Calculated properties

Task: estimate the transition-state theory on optB88-vdW//r²SCAN+rVV10 result for the reaction LaCp3 → C15H14La* + H* (by C-H scission, on the surface's metal atoms; LaCp3 = tris(cyclopentadienyl)lanthanum) at a full inhibitor layer of butanethiol (bound by BuSH → C4H9S* + ½ H2; 5.6 per nm²) on bare TiN(100) slab (surface cell area 1.78 nm², p = 10 Pa) (remark: not checked against measurements; from a constrained structure, not a true saddle; other bonds change too; the final products' energy is unknown; the inhibitors move aside, over an unknown barrier; the reference layer relaxed to a lower form; with estimated vibrations).
Answer: log10 of the net rate per site in s⁻¹ at 150 °C, ignoring competing reactions -71.3, log10 of the net rate per site in s⁻¹ at 250 °C, ignoring competing reactions -57.9 and log10 of the net rate per site in s⁻¹ at 350 °C, ignoring competing reactions -48.8

Q: What does transition-state theory on r²SCAN+rVV10 give for the reaction HfCl4 → HfCl3* + Cl* at a full inhibitor layer of butylsilane (bound by SiH3(nBu) → SiC4H11* + ½ H2; 4.7 per nm²), less one molecule per cell, on clean W(110) (surface cell area 1.48 nm², p = 10 Pa) (remark: not checked against measurements; from a constrained structure, not a true saddle; other bonds change too; the reference layer relaxed to a lower form; the top may be a constrained point on the way into the layer; with estimated vibrations)?
A: The log10 of the net rate per site in s⁻¹ at 150 °C, ignoring competing reactions is -1.9, the log10 of the net rate per site in s⁻¹ at 250 °C, ignoring competing reactions is -1.7 and the log10 of the net rate per site in s⁻¹ at 350 °C, ignoring competing reactions is -1.5.

Task: estimate the transition-state theory on HSE06-D3(BJ)//r²SCAN+rVV10 result for the reaction N-H* + RuO4 → N-RuO3(OH)* (with one of the surface's N pulled off it and onto the Ru in the product's settled form) on aminated (001) facet of monoclinic HfO₂ with bridge sites occupied by NH₂ at 3.8 groups/nm² and OH at 3.8 groups/nm² (surface cell area 1.06 nm², p = 10 Pa) (remark: r2SCAN+rVV10 missed its lab check on sticking probabilities; includes a rearrangement of the surface; the product can fall back, so it assumes a further step that takes 1 s; the slab has a lower form).
Answer: log10 of the net rate per site in s⁻¹ at 150 °C, ignoring competing reactions -7.1, log10 of the net rate per site in s⁻¹ at 250 °C, ignoring competing reactions -5.6, log10 of the net rate per site in s⁻¹ at 350 °C, ignoring competing reactions -4.6 and log10 of the net rate per site in s⁻¹ at 450 °C, ignoring competing reactions -4.0

Task: estimate the transition-state theory on optB88-vdW//r²SCAN+rVV10 result for the reaction O-H* + Mn(iPr-amd)2 → O-Mn(iPr-amd)* + HiPr-amd (Mn(iPr-amd)2 = bis(N,N'-diisopropylacetamidinato)manganese) on methyl-terminated amorphous SiO₂ with residual OH (2.8 Si-CH₃ and 1.4 OH per nm²), a model of SiOCH (surface cell area 1.45 nm², p = 10 Pa) (remark: r2SCAN+rVV10 missed its lab check on sticking probabilities; an upper limit; no saddle was found; one patch of a glass that a learned potential made; the slab may have a lower form).
Answer: log10 of the net rate per site in s⁻¹ at 150 °C, ignoring competing reactions 4.1, log10 of the net rate per site in s⁻¹ at 250 °C, ignoring competing reactions 4.1, log10 of the net rate per site in s⁻¹ at 350 °C, ignoring competing reactions 4.1 and log10 of the net rate per site in s⁻¹ at 450 °C, ignoring competing reactions 4.0

Task: estimate the transition-state theory on rev-vdW-DF2//r²SCAN+rVV10 result for the reaction [C6H5S]* + Ru(tmm)(CO)3 → [C6H5S]Ru(tmm)(CO)2* + CO (Ru(tmm)(CO)3 = tricarbonyl(trimethylenemethane)ruthenium) at a full inhibitor layer of benzenethiol (bound by PhSH → C6H5S* + ½ H2; 1.9 per nm²) on bare Ru(0001) (1.57 nm² cell, gas at 10 Pa) (remark: not checked against measurements; from a constrained structure, not a true saddle; with estimated vibrations).
Answer: log10 of the net rate per site in s⁻¹ at 150 °C, ignoring competing reactions -8.6, log10 of the net rate per site in s⁻¹ at 250 °C, ignoring competing reactions -7.2 and log10 of the net rate per site in s⁻¹ at 350 °C, ignoring competing reactions -6.2

Task: estimate the transition-state theory on optB88-vdW//r²SCAN+rVV10 result for the reaction Ru(CO)3(C4H5)* + H2 → Ru(CO)2(C4H5)(H2)* + CO on wurtzite CoO(0001) with 5.7 bridging OH per nm² (a model of cobalt's native oxide), carrying the product of Ru(tmm)(CO)3 → C7H5O3Ru* + H* (by C-H scission, and then H2O leaves to the gas, taking the surface's OH with it) (surface cell area 1.40 nm², p = 10 Pa) (remark: not checked against measurements; a lower path may exist; the precursor's own reaction is doubtful; this method nearly closes the oxide's gap).
Answer: log10 of the net rate per site in s⁻¹ at 150 °C, ignoring competing reactions -12.5, log10 of the net rate per site in s⁻¹ at 250 °C, ignoring competing reactions -9.6, log10 of the net rate per site in s⁻¹ at 350 °C, ignoring competing reactions -7.5 and log10 of the net rate per site in s⁻¹ at 450 °C, ignoring competing reactions -6.1

Task: estimate the transition-state theory on ωB97M-V//r²SCAN+rVV10 result for the reaction O-H* + MoO2Cl2 → O-MoO2Cl* + HCl at a full inhibitor layer of pinacolborane (bound by HBpin + H* → BC6H12O2* + H2; 2.7 per nm²) on amorphous Al2O3 with 7.2 OH per nm² (1.11 nm² cell, gas at 10 Pa) (remark: not checked against measurements; from a constrained structure, not a true saddle; one patch of a glass that a learned potential made; the slab has a lower form; with estimated vibrations).
Answer: log10 of the net rate per site in s⁻¹ at 250 °C, ignoring competing reactions -5.1, log10 of the net rate per site in s⁻¹ at 400 °C, ignoring competing reactions -4.2 and log10 of the net rate per site in s⁻¹ at 550 °C, ignoring competing reactions -3.6

Q: What does transition-state theory on rev-vdW-DF2//r²SCAN+rVV10 give for the reaction AlEt3 → C6H14Al* + H* (by C-H scission; AlEt3 = triethylaluminium) at a full inhibitor layer of aniline (bound by aniline → C6H6N* + ½ H2; 5.4 per nm²) on bare Cu(111) (1.48 nm² cell, gas at 10 Pa) (remark: not checked against measurements; from a constrained structure, not a true saddle; the final products' energy is unknown; with estimated vibrations)?
A: The log10 of the net rate per site in s⁻¹ at 150 °C, ignoring competing reactions is -44.9, the log10 of the net rate per site in s⁻¹ at 250 °C, ignoring competing reactions is -36.5 and the log10 of the net rate per site in s⁻¹ at 350 °C, ignoring competing reactions is -30.8.